compound  system  functional  remark  core-level Hf 4f7/2 binding-energy shift (relative to the substrate's own line) [eV]  initial-state part of the Hf 4f7/2 shift (relative to the substrate's own line) [eV]  final-state (screening) part of the Hf 4f7/2 shift (relative to the substrate's own line) [eV]
hydroxylated monoclinic HfO2 (-111) facet with 2.3 terminal OH and 2.3 μ-OH groups per nm²  surface Hf atom (bonded to 6 O, and to O of the adsorbate; 1.8 Å below the adsorbate-free surface's top heavy atom; one of 2 alike) beside reacted HCOOH (split into CHO2 (on Hf) and H (on O)), θ = 0.76 nm⁻²  r2SCAN ΔSCF on r2SCAN+rVV10 geometries  its lab check passed, but had no case like this; other products may be lower; less sure for a transition metal in a compound  0.16  0.07  0.09